Computed values

amorphous In-Ga-Zn oxide (In:Ga:Zn = 3:1:1), O atom (bonded to 3 In and 1 Zn; 3.12 Å from the defect) (the higher in coupling of 2 such) at an O vacancy holding one H (charge -1; as H on metal; the missing O was bonded to 2 In and 2 Zn; nearest metals Zn at 1.8 Å, Zn at 1.9 Å, In at 2.1 Å, In at 2.6 Å and Zn at 3.7 Å) by LAK on r²SCAN geometries (remark: such values missed their lab check; a learned potential made the glass; it may ionize in a larger cell; metals trap two of the electrons, and in HSE06 such forms are almost never as stable as charge +1) -> quadrupole coupling C_Q of ¹⁷O 1.59 MHz
amorphous In-Ga-Zn oxide (In:Ga:Zn = 10:1:1), O atom (bonded to 4 In at 2.14 to 2.19 Å), defect-free, quenched sample 5 by r²SCAN with semicore states (remark: such values missed their lab check; a learned potential made the glass) -> quadrupole coupling C_Q of ¹⁷O 2.52 MHz
amorphous indium zinc oxide with an atomic In:Zn ratio of 1:2, O atom (bonded to 1 In and 3 Zn; 3.04 Å from the defect) at an O vacancy (charge +2; the missing O was bonded to 1 In and 3 Zn; nearest metals Zn at 2.5 Å, In at 2.8 Å, Zn at 2.9 Å, Zn at 3.0 Å and Zn at 3.1 Å) by LAK on r²SCAN geometries (remark: such values missed their lab check; a learned potential made the glass) -> quadrupole coupling C_Q of ¹⁷O 2.03 MHz
amorphous Ga-Zn oxide (Ga:Zn = 2:1), O atom (bonded to 3 Ga; 3.58 Å from the defect) at interstitial H (charge -1; as a hydroxyl; nearest metals Ga at 2.5 Å, Zn at 2.5 Å, Zn at 2.5 Å, Zn at 2.6 Å and Ga at 2.7 Å) by LAK on r²SCAN geometries (remark: such values missed their lab check; a learned potential made the glass; metals trap two of the electrons; includes a lasting rearrangement of the glass) -> quadrupole coupling C_Q of ¹⁷O 5.67 MHz
a-InGaZnO (In:Ga:Zn = 1:3:6), O atom (bonded to 1 Ga and 3 Zn; 3.77 Å from the defect) at interstitial H (charge +1; as a hydroxyl; nearest metals Ga at 2.4 Å, Ga at 2.5 Å, Zn at 2.8 Å, In at 3.4 Å and Zn at 3.5 Å) by r²SCAN (remark: such values missed their lab check; a learned potential made the glass) -> quadrupole coupling C_Q of ¹⁷O 2.71 MHz, field-gradient asymmetry η 0.85
a-InGaZnO (In:Ga:Zn = 5:1:6), O atom (neighbours Zn at 1.89 Å (which has 4 O), Ga at 1.95 Å (5 O), In at 2.14 Å (5 O); 2.35 Å from the defect) at interstitial H (charge -1; as H on metal; nearest metals Zn at 1.6 Å, In at 2.0 Å, Zn at 2.4 Å, Zn at 2.6 Å and Zn at 3.2 Å) by HSE06 on r²SCAN geometries (remark: such values missed their lab check; a learned potential made the glass; usually not the lowest form at this charge; includes a lasting rearrangement of the glass) -> quadrupole coupling C_Q of ¹⁷O 4.18 MHz, field-gradient asymmetry η 0.62
a-InGaZnO (In:Ga:Zn = 2:1:2), O atom (bonded to 2 In and 1 Ga; 3.74 Å from the defect) at an O vacancy (charge +2; the missing O was bonded to 3 In and 1 Zn; nearest metals Zn at 2.0 Å, In at 2.2 Å, In at 2.6 Å, Zn at 2.8 Å and In at 3.2 Å) by r²SCAN (remark: such values missed their lab check; a learned potential made the glass) -> quadrupole coupling C_Q of ¹⁷O 4.17 MHz, field-gradient asymmetry η 0.43
In2O3 in the amorphous phase, O atom (bonded to 3 In; 3.70 Å from the defect) at interstitial H (charge -1; as H on metal; nearest metals In at 1.9 Å, In at 2.7 Å, In at 2.9 Å, In at 3.1 Å and In at 3.2 Å) by LAK on r²SCAN geometries (remark: such values missed their lab check; a learned potential made the glass; usually not the lowest form at this charge; the sign means little, as η is near 1) -> quadrupole coupling C_Q of ¹⁷O 1.81 MHz